Calculated properties

ZrIr5P (space group P4/mmm, No. 123), Na dopant on a Zr site (Na_Zr), substituted fraction x = 1/4
functional: MACE-MPA-0 (machine-learned potential)
substitution energy E_sub: 4.50 eV

In4Ga3P6As (space group R3m, No. 160), Ge dopant on a P site (Ge_P) (site 1 of 6), substituted fraction x = 1/18
functional: hybrid DFT (HSE06)
remark: doubtful: it includes the strain energy of another functional's geometry
substitution energy E_sub: 1.55 eV